Interstitial P in 2H-WS2 (space group P63/mmc) was studied in DD-RSH-CAM, where its nearest-neighbour distance dNN of P (neighbour: S), charge 0 equals 1.91 Å and its nearest-neighbour distance dNN of P (neighbour: S), charge -1 equals 1.89 Å.

Within DD-RSH-CAM, interstitial P (P_i) in 1T-HfS2 (space group P-3m1, trigonal) (remark: the guest may have taken a host atom's site) is found to have a nearest-neighbour distance dNN of P (neighbour: S), charge +3 of 2.13 Å.

Within DFT-HSE06, interstitial P in 3R-MoS2 (space group R3m) is found to have a nearest-neighbour distance dNN of P (neighbour: S), charge 0 of 1.91 Å and a nearest-neighbour distance dNN of P (neighbour: S), charge -1 of 1.88 Å.